{"compound": "α-Al2O3", "space_group": "R-3c", "system": "Ir on Al's site, charge -1, spin 1/2, about C1 symmetry, nucleus: O with 3 Al at 1.82 to 2.01 Å and 1 Ir at 2.08 Å, 2.08 Å from the atom with the most spin", "method": "r2SCAN on HSE06 geometries", "¹⁷O CQ [MHz]": 2.91, "Voronoi spin population of the atom [electrons]": 0.006}
{"compound": "ordered Hf₀.₅Zr₀.₅O₂", "space_group": "Pc, monoclinic", "system": "Rh-for-Hf substitution, polar orthorhombic phase, Hf and Zr in alternate (001) planes, charge +1, spin 1, about C1 symmetry, nucleus: O with 1 Rh at 1.95 Å, 1 Hf at 2.07 Å and 1 Zr at 2.22 Å, 1.95 Å from the atom with the most spin", "method": "r2SCAN on HSE06 geometries", "¹⁷O CQ [MHz]": -6.12, "Voronoi spin population of the atom [electrons]": 0.065}
{"compound": "monoclinic HfO₂", "system": "complex of an Y-for-Hf substitution and a Cu interstitial defect, charge +1, spin 1/2, about C1 symmetry, nucleus: O with 1 Cu at 1.90 Å, 2 Hf at 2.13 to 2.14 Å and 1 Y at 2.30 Å, 1.9 Å from the atom with the most spin", "method": "PBEsol on HSE06 geometries", "remark": "the sign means little, as η is near 1", "¹⁷O CQ [MHz]": -4.27}
{"compound": "MgO", "space_group": "Fm-3m", "system": "Na on Mg's site next to Ti on Mg's site, charge -1, spin 1, about C2v symmetry, nucleus: O with 4 Mg at 2.01 to 2.10 Å, 1 Ti at 2.13 Å and 1 Na at 2.23 Å, 2.13 Å from the atom with the most spin, mean of 2 alike", "method": "r2SCAN on HSE06 geometries", "¹⁷O CQ [MHz]": 0.74, "Voronoi spin population of the atom [electrons]": 0.033}
{"compound": "alpha-quartz GeO2", "space_group": "P3121", "system": "Hf on Ge's site next to N on O's site, charge +1, spin 1, about C1 symmetry, nucleus: O with 1 Ge at 1.73 Å and 1 Hf at 1.90 Å, 2.88 Å from the atom with the most spin", "method": "r2SCAN on HSE06 geometries", "¹⁷O CQ [MHz]": -4.56, "Voronoi spin population of the atom [electrons]": 0.017}
{"compound": "monoclinic O₂Zr", "system": "complex of a La-for-Zr substitution and a La-for-Zr substitution, charge -1, spin 1/2, about C1 symmetry, nucleus: O with 3 Zr at 2.06 to 2.15 Å, 2.56 Å from the atom with the most spin", "method": "DD-PBE0 on HSE06 geometries", "remark": "this charge is never the stable one; the sign means little, as η is near 1", "¹⁷O CQ [MHz]": 1.09}
{"compound": "HfO₄Si", "space_group": "I4₁/amd, tetragonal", "system": "Co-for-Hf substitution, charge -2, spin 3/2, about Cs symmetry, nucleus: O with 1 Si at 1.61 Å, 1 Co at 2.15 Å and 1 Hf at 2.16 Å, 2.15 Å from the atom with the most spin, mean of 2 alike", "method": "r2SCAN on HSE06 geometries", "remark": "the sign means little, as η is near 1", "¹⁷O CQ [MHz]": 2.66}
{"compound": "OZn", "system": "complex of a Li-for-Zn substitution and a missing O atom, charge 0, spin 1/2, about Cs symmetry, nucleus: O with 4 Zn at 1.95 to 1.99 Å, 1.95 Å from the atom with the most spin, mean of 2 alike", "method": "r2SCAN on HSE06 geometries", "remark": "this charge is never the stable one", "¹⁷O CQ [MHz]": -0.88, "Voronoi spin population of the atom [electrons]": 0.025}
{"compound": "beta-Ga2O3", "space_group": "C2/m", "system": "Rh on Ga's site, charge +2, spin 1, on the Ga site with 6 O at a mean 2.00 Å, about Cs symmetry, nucleus: O with 3 Ga at 1.92 to 2.10 Å and 1 Rh at 2.01 Å, 2.01 Å from the atom with the most spin, mean of 2 alike", "method": "r2SCAN on HSE06 geometries", "¹⁷O CQ [MHz]": -3.66, "Voronoi spin population of the atom [electrons]": 0.019}
{"compound": "hexagonal La₂O₃", "space_group": "P3̄m1, trigonal", "system": "complex of an Al-for-La substitution and an Al-for-La substitution, charge +1, spin 1/2, about C1 symmetry, nucleus: O with 1 Al at 1.77 Å and 3 La at 2.53 to 2.66 Å, 3.04 Å from the atom with the most spin, mean of 2 alike", "method": "r2SCAN on HSE06 geometries", "¹⁷O CQ [MHz]": -1.13, "Voronoi spin population of the atom [electrons]": 0.040}